Y3SeS2 [P-3m1] by PET-OMAD-S (machine-learned potential) (remark: without LO-TO splitting) => top zone-centre optical mode 297 cm-1
ordered In0.75Ga0.25As0.25P0.25Sb0.5 [Cm] by PET-OMAD-S (machine-learned potential) (remark: without LO-TO splitting) => top zone-centre optical mode 326 cm-1
Al3N2As [P3m1] by GGA-PBEsol (remark: without LO-TO splitting) => top zone-centre optical mode 684 cm-1
In4NAs2Sb [I-42m], at 0.5 GPa by PET-OMAD-S+D3(BJ) (machine-learned potential) (remark: without LO-TO splitting) => top zone-centre optical mode 505 cm-1
Zr6RuIn2 [P-62m] by GGA-PBEsol (remark: without LO-TO splitting) => top zone-centre optical mode 201 cm-1
ordered Sr2Zn0.5Cd0.5Bi2 [Cm], +1.2% equibiaxial strain in (001) by MACE-MPA-0 (machine-learned potential) (remark: without LO-TO splitting) => top zone-centre optical mode 129 cm-1
VMoN2 [Pnnm] by PET-MAD-S 1.6 (machine-learned potential) (remark: without LO-TO splitting) => top zone-centre optical mode 607 cm-1
BiSeO [I4/mmm] by r²SCAN (remark: without LO-TO splitting) => top zone-centre optical mode 399 cm-1
Mg4ZnS5 [R3m], on the lattice of Mg4ZnSe5 by GGA-PBEsol (remark: without LO-TO splitting) => top zone-centre optical mode 347 cm-1
K3GaP2O8 [C2/m] by GGA-PBEsol (remark: without LO-TO splitting) => top zone-centre optical mode 1113 cm-1
Ti4SnGeAs2Te4 [I-42m], at 4.5 GPa by r²SCAN+D3(BJ) (remark: without LO-TO splitting) => top zone-centre optical mode 294 cm-1
ZrPd [P4/nmm] by EAM (force field) (remark: doubtful: it relaxed to a cell whose proportions differ from the given one's by over 8%; without LO-TO splitting) => top zone-centre optical mode 193 cm-1
Cd2Ni3Si [R-3m], at the lattice parameters of Mg2Ni3Si by HSE06 (remark: without LO-TO splitting) => top zone-centre optical mode 405 cm-1
RbHI2 [I4/mcm] by GGA-PBEsol (remark: without LO-TO splitting) => top zone-centre optical mode 900 cm-1
CaMgIn2 [Fm-3m] by optPBE-vdW (remark: without LO-TO splitting) => top zone-centre optical mode 170 cm-1
ordered Cs0.5Na0.5MgAs0.75P0.25 [I4mm], at p = 4 GPa by GGA-PBEsol (remark: without LO-TO splitting) => top zone-centre optical mode 367 cm-1